r²SCAN run on Sr-Y-Rh compound SrY4Rh5 (space group No. 123) finished: ε″ (interband, 3 eV) = 9.0, ε″ (interband, 5 eV) = 8.6
r²SCAN run on Ca-Ir-Zn compound Ca2Ir2Zn (space group No. 71) finished: shear modulus = 41.3 GPa, elastic modulus = 108 GPa, Poisson's ratio ν = 0.31, mass per unit volume = 8.62 g/cm3, bulk modulus B = 90.4 GPa, universal elastic anisotropy (AU) = 0.60
r²SCAN run on In8As (indium arsenide) (space group No. 139) finished: mass per unit volume = 7.09 g/cm3
r2SCAN+rVV10 run on Rb2BaSnTe4 (rubidium barium tin telluride) (space group No. 121), Sn-119 Moessbauer spectrometry finished: Sn Mössbauer isomer shift with respect to CaSnO3 or SnO2 = 1.78 mm/s, quadrupolar splitting for Sn = 0.00 mm/s, Vzz at the Sn nucleus = 0.036 ×10²¹ V/m², asymmetry parameter of the electric field gradient at Sn = 0.00
r²SCAN run on AgNb3O8 (silver niobium oxide) (space group No. 72) finished: elastic constant C11 = 252 GPa, elastic constant C12 = 152 GPa, elastic constant C13 = 111 GPa, elastic constant C22 = 337 GPa, elastic constant C23 = 202 GPa, elastic constant C33 = 295 GPa
r2SCAN+rVV10 run on CsKTiS3 (cesium potassium titanium sulfide) (space group No. 15) finished: first-neighbor distance r(Ti–S) = 2.23 Å, first-neighbor distance r(K–S) = 3.03 Å, first-neighbor distance r(Cs–S) = 3.44 Å
r²SCAN run on TiNiB3 (space group Cmcm) finished: ωp = 3.35 eV, rms electron group velocity at EF = 3.40 ×10⁵ m/s, interconnect figure of merit ρλ = 16.2 ×10⁻¹⁶ Ω m², minimum plasma frequency = 3.19 eV, plasma frequency along the direction where it is highest = 3.46 eV, ρλ along the most favorable axis = 15.3 ×10⁻¹⁶ Ω m²
r²SCAN run on Ti5Ge3 (space group I4/mcm) finished: computed bandgap energy = 0.00 eV [observed: Ti5Ge3 (P63/mcm): band gap = 0 eV (metallic, no gap)]
HSE06 run on RbYGeS3 (space group P21/m) finished: computed bandgap energy = 1.74 eV
r²SCAN run on CaCs2O12P4 (space group No. 82) finished: distance to the convex hull = 34 meV/atom, cohesive energy (E_coh) = 5.25 eV per atom, mass per unit volume = 3.33 g/cm3
r2SCAN+rVV10 run on C18H18N4NiO6 (space group No. 2) finished: elastic constant C24 = -2.6 GPa, elastic constant C25 = -0.2 GPa, elastic constant C26 = 18.3 GPa, elastic constant C34 = -4.3 GPa, elastic constant C35 = -4.5 GPa, elastic constant C36 = -6.6 GPa
r²SCAN run on Fe-Rh compound Fe4Rh (space group No. 12) finished: ε″ (interband, 3 eV) = 18, ε″ (interband, 5 eV) = 6.7